Simulation summary

With r2SCAN+rVV10, we obtain for Si(110), with one H on each top Si atom, after replacing 7.2 H per nm² by I (1.25 nm² cell) (remark: a rebuilt layer, which a real surface needn't reach; from a provisional projection) an average I–Si ICOHP of added I bonded to 1 Si of -5.48 eV and an average I–Si ICOBI of added I atoms coordinated to 1 Si of 0.95.